First-principles data

According to DFT-LDA, Ga2InAlO6 (R3, no. 146) has a ΔEf of -2.5 eV/atom. At the LDA (VWN) level, sulfur-site bismuth (BiS) (next to 3 Mo) in HfMoS4 (P-6m2, no. 187) (25% Bi-doped) shows an average DOS within approximately ±0.4 eV of the Fermi level of 0.562 states/eV per atom.